Computed values

r2SCAN meta-GGA run on HfPt2S6 (R-3), substitutional Bi impurity at the Hf site, site fraction 1/4 (remark: doubtful: the moment doesn't fit the electron count, so bands are partly filled on this k-mesh) finished: net spin moment of the cell = 0.789 μB, largest spin moment on one atom = 0.072 μB
PBEsol+SOC run on LaSb5O12 (R-3m), substitutional Sm impurity at the La site, site fraction 1/4 finished: net spin moment of the cell = 4.959 μB, largest spin moment on one atom = 4.973 μB, largest orbital moment on one atom, in size = 1.815 μB
DFT (PBEsol) run on Cm3CdO4 (R-3m), neutral Cd vacancy, 32-atom cell finished: net spin moment of the cell = 0.185 μB, largest spin moment on one atom = 6.289 μB
r2SCAN meta-GGA run on RbBC4N4 (I41/a), Si substituting for B, 1 in 4 finished: net spin moment of the cell = 1 μB, largest spin moment on one atom = 0.128 μB
r2SCAN meta-GGA run on PbCd3Se2Te2 (Cm), P substituting for Se (4-fold site), 1 in 8 (remark: doubtful) finished: net spin moment of the cell = 0.333 μB, largest spin moment on one atom = 0.056 μB
DFT (PBEsol) run on ordered CdS0.8Se0.2 (Cm), neutral Cd vacancy (site 4 of 5), 30-atom supercell (remark: doubtful: the moment doesn't fit the electron count, so bands are partly filled on this k-mesh) finished: net spin moment of the cell = 0.561 μB, largest spin moment on one atom = 0.066 μB
v2-sregTM run on stishovite (SiO2) (P42/mnm), Cr substituting for Si, 1 in 16 finished: net spin moment of the cell = 2.017 μB, largest spin moment on one atom = 1.888 μB
r2SCAN meta-GGA run on Pb2SnBr6 (R-3m), neutral Pb-on-Br antisite (site 2 of 3), 36-atom cell finished: net spin moment of the cell = 3 μB, largest spin moment on one atom = 1.041 μB
HSE06 hybrid DFT run on Ga7P4Sb3 (Cm), neutral Sb vacancy (site 2 of 3), 42-atom supercell (remark: doubtful) finished: net spin moment of the cell = 1 μB
DFT (PBEsol) run on Ba3MoO6 (C2/m), substitutional P impurity at the O site (4-fold site), site fraction 1/18 finished: net spin moment of the cell = 1 μB, largest spin moment on one atom = 0.459 μB
AK13 run on BaMnS2O8 (R-3), neutral Cu interstitial defect, 36-atom supercell finished: net spin moment of the cell = 14 μB, largest spin moment on one atom = 4.691 μB
revTPSS run on ordered InP0.4As0.6 (Cm), neutral In vacancy (site 5 of 5), 30-atom supercell (remark: doubtful: the moment doesn't fit the electron count, so bands are partly filled on this k-mesh) finished: net spin moment of the cell = 0.767 μB, largest spin moment on one atom = 0.251 μB
MS-B86bl run on PdSe6Cl2 (P21/c), neutral Cl-on-Pd antisite, 36-atom cell finished: net spin moment of the cell = 1.002 μB, largest spin moment on one atom = 0.177 μB
LC-ωPBE run on MnPdO4 (P2_1/c), neutral O vacancy (next to 2 Mn and 1 Pd), 36-atom supercell (remark: doubtful: a reported test of magnetic order or of stability may not show what is said of it) finished: net spin moment of the cell = 0.000 μB, largest spin moment on one atom = 3.555 μB
r2SCAN meta-GGA run on RbAmCO5 (P63/mmc), Hf substituting for Am, 1 in 6 finished: net spin moment of the cell = 19 μB, largest spin moment on one atom = 3.395 μB
HSE06 hybrid DFT run on ordered In0.75Ga0.25As (P3m1), substitutional Sn impurity at the Ga site, site fraction 1/4 (remark: doubtful) finished: net spin moment of the cell = 0.000 μB, largest spin moment on one atom = 0.000 μB
DFT-LDA run on α-cesium antimony chloride (P-3m1), substitutional Cd impurity at the Sb site, 25% Cd doping (remark: doubtful) finished: net spin moment of the cell = 0.283 μB, largest spin moment on one atom = 0.031 μB
WC run on Be3ZnTe4 (P-43m), Ga substituting for Be, 1 in 12 finished: net spin moment of the cell = 0.925 μB, largest spin moment on one atom = 0.181 μB
DFT (PBEsol) run on Mn2FeC6N6 (P-31m), neutral N vacancy, 30-atom supercell finished: net spin moment of the cell = 3 μB, largest spin moment on one atom = 4.176 μB
DFT (PBEsol) run on In4Al3As6Sb (Cm), neutral As vacancy (site 2 of 6), 42-atom supercell (remark: doubtful) finished: net spin moment of the cell = 0.293 μB, largest spin moment on one atom = 0.022 μB
optB88-vdW run on SrZrGe2O7 (C2), substitutional Cl impurity at the O site (site 3 of 4), site fraction 1/21 finished: net spin moment of the cell = 1 μB, largest spin moment on one atom = 0.372 μB
r2SCAN+D3(BJ) run on CaTa4O11 (P6322), Hf substituting for Ta (site 2 of 2), 1 in 8 finished: net spin moment of the cell = 1 μB, largest spin moment on one atom = 0.406 μB
DFT-LDA run on ordered Cd0.25Zn0.75S0.5Te0.5 (P3m1), substitutional Sb impurity at the Te site (site 1 of 2), site fraction 1/8 (remark: doubtful: the moment doesn't fit the electron count, so bands are partly filled on this k-mesh) finished: net spin moment of the cell = 0.555 μB, largest spin moment on one atom = 0.215 μB
DFT-LDA run on Ca2MnSnSe4 (P2/m), neutral Ca vacancy (site 2 of 2), 32-atom supercell (remark: doubtful) finished: net spin moment of the cell = 18 μB
r2SCAN+rVV10 run on trigonal GST-147, substitutional W impurity at the Sb site (site 2 of 2), site fraction 1/16 finished: net spin moment of the cell = 3 μB, largest spin moment on one atom = 1.988 μB
PBEsol+U run on tetragonal PbTiO3 (P4mm), V substituting for Ti, 1 in 8 finished: net spin moment of the cell = 0.999 μB, largest spin moment on one atom = 0.996 μB
AM05 run on ordered AgAlS0.5Te1.5 (C2), substitutional Sb impurity at the S site, site fraction 1/6 (remark: doubtful: the moment doesn't fit the electron count, so bands are partly filled on this k-mesh) finished: net spin moment of the cell = 0.636 μB, largest spin moment on one atom = 0.117 μB
AM05 run on Sc2CrH6 (Fm-3m), substitutional vanadium impurity at the Cr site, site fraction 1/4 finished: net spin moment of the cell = 1 μB, largest spin moment on one atom = 0.619 μB
HSE06 hybrid DFT run on ordered Cd0.25Zn0.75Se0.5Te0.5 (P3m1), substitutional Sb impurity at the Te site (next to 3 Cd and 1 Zn), 12.5% Sb doping (remark: doubtful) finished: net spin moment of the cell = 0.000 μB, largest spin moment on one atom = 0.000 μB
DFT (PBEsol) run on NiNbGe2 (P4/nmm), neutral Ge vacancy (4-fold site), 32-atom supercell (remark: doubtful) finished: net spin moment of the cell = 0.000 μB
r2SCAN meta-GGA run on LaLuCu2O2Se2 (P4mm), neutral Cu-on-Lu antisite, 32-atom cell (remark: doubtful: the moment doesn't fit the electron count, so bands are partly filled on this k-mesh) finished: net spin moment of the cell = 1.013 μB, largest spin moment on one atom = 0.639 μB
DFT (PBEsol) run on c-boron nitride, substitutional Ni impurity at the B site, site fraction 1/27 finished: net spin moment of the cell = 3 μB, largest spin moment on one atom = 1.402 μB